formula  space group  case  method  remark  surface energy γ [J/m^2]
rhombohedral potassium lutetium tetrafluoride (KLuF4)  R-3m  (11-20) surface, d_slab = 7.7 Å  DFT-PBEsol  -  0.36
trigonal HfOTe  P3m1  (11-20) surface, d_slab = 7.1 Å  DFT-PBEsol  -  0.44
ZrTiSi4  Pmmn  (010) surface, 7.2 Å film  LDA (VWN)  doubtful: it includes the strain energy of another functional's geometry  1.87
monoclinic AgCu  C2/m  (001) surface, d_slab = 12.9 Å  vdW-DF-C09  doubtful: it includes the strain energy of another functional's geometry  1.64
tetragonal MgCd4S4Te  I-4m2  (100) surface, d_slab = 6.4 Å  PET-OMat-S+D3(BJ) (machine-learned potential)  -  0.55
rhombohedral ordered Cd0.8Hg0.2S  R3m  (11-20) surface, d_slab = 6.2 Å  PBEsol+D3(BJ)  doubtful: it includes the strain energy of another functional's geometry  0.70
rocksalt titanium(III) nitride  Fm-3m  (110) surface, d_slab = 7.5 Å  PW91  doubtful: it includes the strain energy of another functional's geometry  2.69
hexagonal ferrous telluride  -  (11-20) surface, d_slab = 6.0 Å  MACE-MPA-0 (machine-learned potential)  -  0.65
monoclinic ordered NiGe0.5Si0.5  P21/m  (001) surface, d_slab = 11.3 Å  DFT (LDA)  doubtful: it includes the strain energy of another functional's geometry  1.88
orthorhombic ordered Sc0.5Ga0.5N  Pmn21  (100) surface, d_slab = 6.7 Å  DFT-PBEsol  -  1.46
α′-Ag3In  Pm-3m  (111) surface, d_slab = 14.7 Å  SevenNet-0 (machine-learned potential)  -  0.56
trigonal CoZnTe2  P-3m1  (10-10) surface, d_slab = 14.5 Å  DFT-PBEsol  -  0.38
rhombohedral CoCu  R-3m  (11-20) surface, d_slab = 7.4 Å  PET-OMat-S (machine-learned potential)  -  2.00
TaSi2  I4/mmm  (001) surface, 4.1 Å film  revPBE  doubtful: it includes the strain energy of another functional's geometry  1.95
MgV2O6  C2/m  (010) surface, 3.5 Å film  DFT-r2SCAN  -  0.44
In2AlSb2As  P3m1  (11-20) surface, 4.4 Å film  PET-OMAD-S (machine-learned potential)  -  0.44
tetragonal indium monobismuthide (InBi)  P4/nmm  (001) surface, d_slab = 20.1 Å  MACE-MPA-0 (machine-learned potential)  -  0.13
trigonal Au5CuSn6  P-3m1  (10-10) surface, d_slab = 11.2 Å  DFT-r2SCAN  doubtful: it includes the strain energy of another functional's geometry  0.70
thortveitite-type cadmium diarsenate  -  (110) surface, d_slab = 16.4 Å  MACE-MPA-0+D3(BJ) (machine-learned potential)  -  0.56
orthorhombic titanium orthosilicate (TiSiO4)  Pmn21  (010) surface, d_slab = 9.0 Å  optB86b-vdW  doubtful: it includes the strain energy of another functional's geometry  0.99
cubic CaAu2Cd  Fm-3m  (110) surface, d_slab = 9.7 Å  DFT (LDA)  doubtful: it includes the strain energy of another functional's geometry  0.88
CoNiGeSi  Pmc21  (010) surface, 5.8 Å film  DFT-PBEsol  -  2.27
orthorhombic ordered Mg0.6Cd0.4O  Immm  (010) surface, d_slab = 8.9 Å  DFT-PBEsol  -  0.76
InAlPSb  R3m  (11-20) surface, 6.3 Å film  RPBE  doubtful: it includes the strain energy of another functional's geometry  0.29